Task: estimate the PET-OMAD-S (machine-learned potential) result for Ge₁₁Si (space group Cm, No. 8).
Answer: elastic Debye temperature 329.9 K

Task: estimate the DFT (PBEsol) result for HfSe2 (space group Fm-3m).
Answer: density of states within about 0.2 eV of the Fermi level 0.278 states/eV per atom and mean Fermi velocity 5.736 10⁵ m/s

Task: estimate the DFT (PBEsol) result for Au3Cu3Sn2 (space group Pmm2).
Answer: density 12.75 g/cm³, mean distance to the nearest neighbour 2.695 Å, lattice constant a 4.245 Å, lattice constant b 5.841 Å, lattice constant c 5.351 Å and mean distance from the Au site to its 12 nearest neighbours 2.881 Å

Q: What does PET-OMAD-S+D3(BJ) (machine-learned potential) give for CdPTe₃ (space group C2/m, No. 12)?
A: The lowest optical phonon at the zone centre (negative if imaginary) is -34.58 cm⁻¹.

Task: estimate the DFT (PBE) result for ordered GaP₀.₅As₀.₅ (space group P3m1, No. 156).
Answer: volume 22 Å³/atom

Task: estimate the DFT (r2SCAN) result for Ge₂Sb₂S₅ (space group Cm, No. 8) (uniaxial strain ∥ [001]: -0.8%).
Answer: longest distance from Ge to its first shell of neighbours 3.321 Å and mean transverse strain 0.142 %

Task: estimate the hybrid DFT (HSE06) result for ordered Ga₀.₅Al₀.₅Bi (space group P4̄m2, No. 115) (uniaxial strain ∥ [001]: -2%) (remark: doubtful: the k-points may have missed a band edge, or a crossing of bands).
Answer: calculated band gap 0.2 eV

Task: estimate the revPBE result for Ga₃PAsSb (space group P3m1, No. 156).
Answer: volume 25 Å³/atom

Q: What does DFT (PBE) give for Mg₂CdZn₃O₆ (space group R3, No. 146) (+2.4% [0001] uniaxial strain, lateral dimensions fixed)?
A: The calculated smallest direct gap is 1.223 eV.

Task: estimate the DFT (LDA) result for cubic GaP.
Answer: hole mass (harmonic mean over directions) 0.201 m_e
Measurements on it find a hole mass of 0.6 m_e (weighted average).

Q: What does DFT (PBE) give for SrZnSn₂O₆ (space group P4/mmm, No. 123)?
A: The density is 6.013 g/cm³, the mean distance to the nearest neighbour is 2.190 Å, the lattice constant a is 4.069 Å, the lattice constant c is 8.112 Å and the mean distance from the Zn site to its 12 nearest neighbours is 2.855 Å.

Q: What does DFT (r2SCAN) give for AlBN₂ (space group R3m, No. 160) (remark: doubtful)?
A: The hole mass (harmonic mean over directions) is 0.676 m_e.